compound & symmetry & system & method & remark & top zone-centre optical mode [1/cm] \\
\hline
SrLiSb & P6̄m2, #187 & constrained to the SrLiBi lattice & PBEsol & without LO-TO splitting & 356 \\